{"compound": "subsurface interstitial Cl under the Ti(0001) surface", "system": "1.9 Cl atoms/nm², most stable site 2.15 to 4.3 Å deep", "method": "rev-vdW-DF2", "remark": "magnetic, but relaxed without spin", "Cl height above the topmost atoms of the clean surface [angstrom]": -3.23, "shortest Cl–Ti distance [angstrom]": 2.31, "Bader net atomic charge Q(Cl) [e]": -1.28}